First-principles data

Task: estimate the r²SCAN result for the (1 1 0) facet of Hf₄CoAg [P4/mmm, tetragonal] (6.7 Å film) (remark: doubtful: it includes the strain energy of another functional's geometry).
Answer: γ_surf 2.1 J m⁻²

Task: estimate the MACE-MPA-0 (machine-learned potential) result for the (0 0 1) facet of CrCu₈ [I4/mmm, tetragonal] (5.4 Å film).
Answer: γ_surf 1.4 J m⁻²

Task: estimate the r²SCAN result for the (1 0 0) facet of Ba₂UCuO₆ [I4/m, tetragonal] (11.4 Å film).
Answer: γ_surf 1.0 J m⁻²

Task: estimate the r2SCAN+SOC result for the (1 1 0) facet of Sc₄AuSe₃ [P2/c, monoclinic] (9.8 Å film) (remark: doubtful: it includes the strain energy of another functional's geometry).
Answer: γ_surf 1.1 J m⁻²

Task: estimate the r2SCAN+SOC result for the (101̄0) facet of Y₂ZrRh₃ [P3̄m1, trigonal] (8.2 Å film) (remark: doubtful: it includes the strain energy of another functional's geometry).
Answer: γ_surf 1.4 J m⁻²

Task: estimate the r2SCAN+rVV10 result for the (112̄0) facet of SrSnS₃ [R3̄, rhombohedral] (13.6 Å film).
Answer: γ_surf 0.5 J m⁻²

Task: estimate the HSE result for the (100) surface of CaAuCuGe2 [I-4m2] (4.2 Å film) (remark: doubtful: it includes the strain energy of another functional's geometry).
Answer: γ_surf 0.9 J m⁻²

Task: estimate the GGA-PBEsol result for the (1 1 0) facet of WIr₂Ga [P4/mmm, tetragonal] (4.0 Å film).
Answer: γ_surf 2.8 J m⁻²

Q: What does DFT-LDA give for the (001) surface of Sc4BBi2 [I4/mmm] (15.0 Å film) (remark: doubtful: it includes the strain energy of another functional's geometry)?
A: The γ_surf is 0.7 J m⁻².

Q: What does HISS give for the (101̄1) facet of Ni₂CuAl₄ [R3̄m, rhombohedral] (10.4 Å film) (remark: doubtful: it includes the strain energy of another functional's geometry)?
A: The γ_surf is 2.0 J m⁻².

Q: What does PET-OMat-S (machine-learned potential) give for the (1 0 0) facet of Pd₂AuGa₂ [P4/mbm, tetragonal] (3.6 Å film)?
A: The γ_surf is 1.0 J m⁻².

Q: What does r²SCAN give for the (1 1 0) facet of InGaAlP₃ [Cmc2₁, orthorhombic] (7.7 Å film)?
A: The γ_surf is 0.8 J m⁻².

Q: What does WC give for the (112̄0) facet of Co₄PdNi [P6̄m2, hexagonal] (3.8 Å film) (remark: doubtful: it includes the strain energy of another functional's geometry)?
A: The γ_surf is 2.9 J m⁻².

Task: estimate the BEEF-vdW result for the (1 1 0) facet of L10 VPt (5.7 Å film).
Answer: γ_surf 2.5 J m⁻²

Task: estimate the HSE result for the (112̄0) facet of BaAuSn [P6₃/mmc, hexagonal] (7.0 Å film) (remark: doubtful: it includes the strain energy of another functional's geometry).
Answer: γ_surf 0.7 J m⁻²

Q: What does MS-PBEl give for the (112̄0) facet of LiRuO₃ [R3c, rhombohedral] (5.0 Å film) (remark: doubtful: it includes the strain energy of another functional's geometry)?
A: The γ_surf is 1.0 J m⁻².